Computed values

According to HSE06, HfPd6Sn [P4/mmm] has a calculated VBM–CBM gap of 0.00 eV.
At the r2SCAN+rVV10 shifted to the HSE06 gap level, Cs2Sc2NpTe6 [C2/m] shows a long-wavelength refractive index of 2.66, an ε_inf of 7.09, a n(589 nm) of 2.97, a static electronic birefringence of 0.359, a birefringence at a wavelength of 589 nm of 0.578 and a photon energy hν at the 1 per micron onset of direct absorption of 1.61 eV.
As measured, Cu2GeSe4Zn (tetragonal stannite, I-42m) has a density of 5.54 g/cm³ (calculated from X-ray cell). According to r²SCAN, kesterite Cu2GeSe4Zn has a modulus of rigidity (G) of 30.7 GPa, a Young's modulus (Y) of 80.0 GPa, a Poisson's ratio ν of 0.30, a mass per unit volume of 5.54 g/cm^3, a bulk modulus of 67.9 GPa and a universal anisotropy factor AU of 0.79.
According to r²SCAN, CrNb3 [R-3m] has a volume per atom of 16.8 Å³/atom.
According to r²SCAN, Al3HfTi5 [P6_3/mcm] has a modulus of rigidity (G) of 72.7 GPa, a Young's modulus (Y) of 180 GPa, a Poisson's ratio ν of 0.23, a mass per unit volume of 5.38 g/cm^3, a bulk modulus of 112 GPa and a universal anisotropy factor AU of 0.16.
According to r2SCAN+rVV10, Ba2SnTe5Zn [Cmc2_1] has an electric field gradient Vzz at Zn of 11.7 ×10²¹ V/m², an EFG asymmetry (Zn) of 0.12, a modulus of the zinc nuclear quadrupole coupling e²Qq/h of 34.5 MHz and a highest-frequency Zn NQR line of 10.3 MHz.
At the r²SCAN level, the 119Sn Mössbauer resonance in Ca2GeRhSn [C2/m] shows a tin isomer shift referenced to SnO2 or CaSnO3 of 1.91 mm/s, a ΔEQ(Sn) of -1.00 mm/s, an electric field gradient Vzz at Sn of 12.0 ×10²¹ V/m² and an EFG asymmetry (Sn) of 0.20.
According to r²SCAN, Co2Pd2Zr7 [Imm2] has an unscreened free-carrier plasma energy ħω_p of 2.38 eV, a lowest unscreened intraband plasma energy over electric-field directions of 1.66 eV, a ħω of the lowest plasmon of 14.76 eV, a localised surface plasmon Q factor (−ε1/ε2) for 633 nm light of 0.09, an absorptance averaged over the solar spectrum in the opaque limit of 40 % and a luminous transmittance T_lum for a 10 nm thin film of 21 %.
At the r2SCAN+rVV10 level, C10H6Cl6N2Zn [P-4b2] shows an electric field gradient Vzz at Zn of -3.86 ×10²¹ V/m², an EFG asymmetry (Zn) of 0.31, a modulus of the zinc nuclear quadrupole coupling e²Qq/h of 11.4 MHz, a highest-frequency Zn NQR line of 3.35 MHz, an electric field gradient Vzz at N of -6.85 ×10²¹ V/m² and an EFG asymmetry (N) of 0.19.
According to r²SCAN, AgMgSrZn2 [Imm2] has a reflectivity at 450 nm of 64 %, a reflectivity at 550 nm of 73 %, a reflectivity at 633 nm of 85 % and a reflectivity at 650 nm of 85 %.
At the r²SCAN level, La4Pt4Sr [I4/m] shows a plasma frequency ωp of 3.08 eV, a r.m.s. Fermi speed of 4.02 ×10⁵ m/s, a ρλ of 22.4 ×10⁻¹⁶ Ω m², a smallest principal plasma frequency of 2.53 eV, a highest plasma frequency ωp in any direction of 3.96 eV and a ρλ along the most favorable axis of 13.6 ×10⁻¹⁶ Ω m².
At the r²SCAN level, GeMgZn [P4/nmm] shows a 3d orbital population per Zn atom (occupied states) of 10, a DOS-weighted average of E − EF over occupied Zn 3d states of -8.17 eV, a 4s orbital population per Ge atom (occupied states) of 1.7, a DOS-weighted average of E − EF over occupied Ge 4s states of -9.04 eV, a 4p orbital population per Ge atom (occupied states) of 4.3 and a DOS-weighted average of E − EF over occupied Ge 4p states of -3.25 eV.
At the r2SCAN+rVV10 level, CrSiTe3 [R-3] shows a hole eff. mass (ab plane) of 0.40 mₑ and a hole eff. mass (c direction) of 12 mₑ.
At the r2SCAN+U level, ordered Ba0.5Sr0.5Fe2O4 [P-31m] shows a net magnetization of 0.00 μB/atom.
According to r²SCAN, As3AuPd4Sr2 [P-4m2] has a 4d orbital population per Pd atom (occupied states) of 9.4, a DOS-weighted average of E − EF over occupied Pd 4d states of -3.22 eV, a 5d orbital population per Au atom (occupied states) of 9.8, a DOS-weighted average of E − EF over occupied Au 5d states of -4.37 eV, a 4s orbital population per As atom (occupied states) of 1.7 and a DOS-weighted average of E − EF over occupied As 4s states of -11.44 eV.
According to r²SCAN, STaV [P2_1/c] has a DOS at EF with SOC of 0.51 per eV per atom and a cohesive energy with SOC of 5.70 eV/atom.